## Ru2Ir3B3 (0001) in P6_3/mmc, slab: large
RPBE results
adsorption energy of N by RPBE: -0.94 eV
adsorption energy of O by RPBE: 0.19 eV
adsorption energy of N less that of O by RPBE: -1.13 eV

## Hg3Cd2Be5Te10 in I-42d
r2SCAN+rVV10 results
bulk modulus: 51 GPa

## Tl2SiF6 in P-3m1
r2SCAN results
volume: 15 Å³ per atom

## Hf4Ti10N15 in P4/n
r2SCAN results
bulk modulus: 255 GPa

## Ca2ZnMnO5 in Ima2, ion: Cu, by: interstitial, directions: 1
SCAN (on a learned potential's structures, which DFT didn't relax again where its forces were small, with any size correction from that potential's own relaxations) results
remark: here with no correction for the supercell's size
migration barrier for interstitial Cu along the easiest path: 0.45 eV

## RuOF2 in Cmmm
r2SCAN results
largest atomic moment: 0.58 μB
magnetisation: 0.00 T
lead of parallel spins over the best other order: -56 meV per magnetic atom

## cubic CsSnCl3 in Pm-3m
r2SCAN+rVV10 results
density: 3.53 g/cm³
energy above competing phases: 27 meV/atom
cohesive energy: 3.33 eV/atom
experiment: CsSnCl3 (monoclinic, P21/c): density 3.45 g/cm³ (single crystal, directly measured density)

## A15 Zr3Sn
r2SCAN results
bulk modulus: 106 GPa